DFT results

Crystal, Case, Method, Remark, co-adsorption energy of the two reactant molecules (negative if bound) [eV]
α-cristobalite SiO2(101) with 4.9 single silanols per nm², "etch step (*CH2)SiF3 + HF(g) + NH3(g) → *CH3 + NH3(g) + SiF4(g) (HF breaking the last Si-C back bond, with NH3 as the proton's relay), 1.63 nm² cell", RPBE//r²SCAN+rVV10, not checked against measurements; a proton is already shared or passed in the adsorbed state, -0.93